Calculated properties

[DFT (PBEsol)] Os_1 on Mo(110) (remark: the same calculation in r2SCAN+rVV10 missed its lab check on metal adatoms): E_ads (vs. isolated atom, negative = bound) = -8.272 eV